Simulation summary

formula & space group & system & functional & remark & result \\
\hline
BaCu3O4 & Cmmm & Li dopant on a Cu site (Li_Cu) (site 1 of 2), doped with 16.7% lithium & HSEsol & doubtful & computed widest gap near the Fermi level 1.091 eV; net spin moment of the cell 2 μB; largest spin moment on one atom 0.647 μB \\
Ti5As3 & P63/mcm & neutral As vacancy, 32-atom cell & r2SCAN+rVV10 & - & density of states within about 0.4 eV of the Fermi level 0.815 states/eV per atom \\
Si4GeCSn2 & Pm & - & MS-B86bl & doubtful: the cell and its end members may not have kept one structure & energy of mixing from Si2GeSn and Si2CSn in the P2/m structure 66.48 meV/atom \\
Co3NiSi2 & Pmn21 & Pd dopant on a Co site (Pd_Co) (site 2 of 3), site fraction 1/12 & DFT-PBEsol & - & density of states within about 0.4 eV of the Fermi level 0.792 states/eV per atom; spin polarisation near the Fermi level -20.48 %; net spin moment of the cell 5.178 μB; largest spin moment on one atom 0.596 μB \\
CrNi5 (101) & P4/mmm & 9.5-Å-thick slab & DFT (LDA) & - & work function 5.00 eV \\
RaWF6 & R-3m & (11-20) surface, 11.4 Å film & r2SCAN+SOC & - & ionization energy 3.62 eV \\
ZrCl2I2 & P2/c & S dopant on a Cl site (S_Cl), site fraction 1/12 & DD-r2SCANH & doubtful & computed widest gap near the Fermi level 2.225 eV \\
Y6Si2AsTe3 & P-1 & neutral vacancy on the Te sublattice (V_Te) (site 2 of 2), 36-atom cell, chemical potentials of the pure elements & r2SCAN+D3(BJ)+SOC & doubtful: it includes the strain energy of another functional's geometry & formation energy 4.47 eV \\
CaInAlF6 & P312 & neutral H interstitial (H_i), 27-atom supercell & DFT-PBEsol & - & computed widest gap near the Fermi level 2.374 eV; computed gap between filled and empty levels 0.822 eV \\
Mn6CN2 & P-31m & - & DFT-r2SCAN & - & lattice constant a 4.881 Å; lattice constant c 4.387 Å \\
GdCrO4 zircon (110) & - & 10.1-Å-thick slab & DFT-PBEsol & - & spin polarisation near the Fermi level 98.17 %; largest spin moment on one atom 6.888 μB \\
MoIr2Co & I4/mmm & (100) surface, 7.6 Å film & DFT-r2SCAN & - & work function 4.99 eV \\
KRbCd2Ir2Cl12 & C2 & - & DFT-PBEsol & - & volume 28.4 Å³ per atom \\
LaNiCu2 (001) & P-1 & 18.0-Å-thick slab & r2SCAN+rVV10 & - & density of states within about 0.2 eV of the Fermi level 0.565 states/eV per atom \\
In4B4P2Sb3As3 & Fmm2 & - & DFT (LDA) & doubtful: it includes the strain energy of another functional's geometry & formation energy 0.22 eV per atom \\
Ca2AsI & R-3m & neutral vacancy on the Ca sublattice (V_Ca), 28-atom cell, chemical potentials of the pure elements & DFT-r2SCAN & - & formation energy 4.75 eV \\
BaPt4B4 & I4/m & - & DFT-HSE06 & - & density of states within about 0.2 eV of the Fermi level 0.163 states/eV per atom \\
Sn2BiSbSe6 & R3 & - & HSE06+D3(BJ) & doubtful: it includes the strain energy of another functional's geometry & energy of mixing from SnBiSe3 and SnSbSe3 in the R-3 structure 1.578 meV/atom \\
AlAsSe3 & C2/m & neutral vacancy on the Se sublattice (V_Se) (next to 2 Al and 1 As), 30-atom supercell & HISS & - & computed widest gap near the Fermi level 1.449 eV; computed gap between filled and empty levels 0.663 eV \\
Co2Pt & Pnma & - & WC & - & density of states within about 0.4 eV of the Fermi level 1.114 states/eV per atom; spin polarisation near the Fermi level -55.42 %; largest spin moment on one atom 1.810 μB \\
YSc4In3N8 & Pm & neutral N vacancy (site 2 of 8), 32-atom cell & DFT-r2SCAN & doubtful: the moment doesn't fit the electron count, so bands are partly filled on this k-mesh & net spin moment of the cell 0.721 μB; largest spin moment on one atom 0.074 μB \\
Nb2Rh3Zn & P4/mmm & - & HISS & - & computed band gap 0.00 eV \\
full-Heusler TiCo2Ga & - & Sc dopant on a Ti site (Sc_Ti), site fraction 1/8 & vdW-DF2 & doubtful: it includes the strain energy of another functional's geometry & substitution energy 0.09 eV \\
Pd2Ge & P31m & Li dopant on a Pd site (Li_Pd) (11-fold site), site fraction 1/18 & optPBE-vdW & - & density of states within about 0.4 eV of the Fermi level 0.211 states/eV per atom \\